crystal	space group	system	method	shortest C-Cu distance [Å]
Cu	Fm-3m	Co-C pair (Co on Cu's site and interstitial C), 108-site supercell, 1.77 Å apart, sharing 4 host neighbours, C beside 5 Cu	DFT (r2SCAN)	1.92